Calculated properties

* HfFeCo<sub>2</sub> in Fm-3m: r²SCAN maximum atomic magnetic moment μ<sub>max</sub> 3.25 μ_B, saturation magnetisation μ_0M_s 1.22 T, unsigned degree of spin polarisation at E<sub>F</sub> 43 %, energy gain of the FM state over the most stable alternative spin configuration 150.1 meV per magnetic atom
* AcBi<sub>2</sub>NiReO<sub>9</sub> in P2<sub>1</sub>: r2SCAN+U (remark: the magnetic order is undecided) maximum atomic magnetic moment μ<sub>max</sub> 1.64 μ_B, saturation magnetisation μ_0M_s 0.12 T, energy gain of the FM state over the most stable alternative spin configuration 0.0 meV per magnetic atom
* LaTiRuO<sub>6</sub> in P4<sub>2</sub>/m: r²SCAN maximum atomic magnetic moment μ<sub>max</sub> 1.41 μ_B, saturation magnetisation μ_0M_s 0.00 T, energy gain of the FM state over the most stable alternative spin configuration -129 meV per magnetic atom
* CsCrF<sub>3</sub> in P4/mmm: r2SCAN+U maximum atomic magnetic moment μ<sub>max</sub> 3.20 μ_B, saturation magnetisation μ_0M_s 0.00 T, energy gain of the FM state over the most stable alternative spin configuration -10 meV per magnetic atom
* CaRu3Si2 in P6/mmm: r²SCAN maximum atomic magnetic moment μ<sub>max</sub> 0.45 μ_B, saturation magnetisation μ_0M_s 0.00 T, unsigned degree of spin polarisation at E<sub>F</sub> 0.0 %, energy gain of the FM state over the most stable alternative spin configuration -2 meV per magnetic atom
* TiNbMn2Ga in I4mm: r²SCAN (remark: the magnetic order is undecided) maximum atomic magnetic moment μ<sub>max</sub> 3.19 μ_B, saturation magnetisation μ_0M_s 0.42 T, unsigned degree of spin polarisation at E<sub>F</sub> 5 %, energy gain of the FM state over the most stable alternative spin configuration 17 meV per magnetic atom
* AgCuFe<sub>2</sub>Te<sub>4</sub> in I222: r²SCAN maximum atomic magnetic moment μ<sub>max</sub> 3.30 μ_B, saturation magnetisation μ_0M_s 0.00 T, energy gain of the FM state over the most stable alternative spin configuration -209 meV per magnetic atom
* Mn<sub>2</sub>Co<sub>3</sub>Sb in P-3m1: r²SCAN maximum atomic magnetic moment μ<sub>max</sub> 3.38 μ_B, saturation magnetisation μ_0M_s 1.53 T, unsigned degree of spin polarisation at E<sub>F</sub> 100 %, energy gain of the FM state over the most stable alternative spin configuration 90 meV per magnetic atom